DFT results

formula  space group  functional  result
YGa3Ge  #139  r²SCAN  cell volume per atom 20 Å³ per atom
Al12O17  Cmcm  HSE06  calculated band gap E_g 3.2 eV